Calculated properties

Compound  System  Theory  Remark  Energy required to desorb both gaseous products [eV]
α-quartz SiO2(10-10) with 7.6 vicinal silanols per nm²  etch step (*O)Si(OH)3 + H2O(g) + H2O(g) → *OH + H2O(g) + Si(OH)4(g) (H2O breaking the last Si-O back bond, with a second H2O as the proton's relay; once the site has reacted with 2 H2O), lateral cell size: 1.31 nm²  HSE06-D3(BJ)//r2SCAN+rVV10  not checked against measurements; a better way to the gas may need less; other bonds change too  1.80
AlN(0001) surface with three quarters of its outermost Al atoms capped by OH and the remainder by H2O  etch step *Al + *OH + HCl(g) + H2O(g) → *Al-Cl + H2O(g) + H2O(g) (HCl turning OH into H2O, with H2O as the proton's relay), lateral cell size: 1.00 nm²  HSE06-D3(BJ)//r2SCAN+rVV10  not checked against measurements; a better way to the gas may need less; other bonds change too; the polar slab has an unscreened field; the product has a lower form; the product is barely a minimum; the surface is metastable, as it has a lower form  2.65
amorphous Ta2O5 with a surface OH concentration of 4.7 × 10¹⁴ cm⁻²  etch step *Ta + *OH + HCl(g) + H2O(g) → *Ta-Cl + H2O(g) + H2O(g) (HCl turning OH into H2O, with H2O as the proton's relay), initial-state d(Ta–O) = 1.90, 1.90, 1.90, 2.04, 2.09, 2.10 Å, 1.27 nm² surface cell  HSE06-D3(BJ)//r2SCAN+rVV10  not checked against measurements; a better way to the gas may need less; one patch of a glass that a learned potential made; the surface is metastable, as it has a lower form  1.80
hydroxylated bixbyite-type In2O3(111), 3.4 bridging OH/nm²  etch step *In + *OH + HF(g) + H2O(g) → *In-F + H2O(g) + H2O(g) (HF turning OH into H2O, with H2O as the proton's relay), lateral cell size: 1.78 nm²  HSE06-D3(BJ)//r2SCAN+rVV10  not checked against measurements; includes a rearrangement after desorption  1.86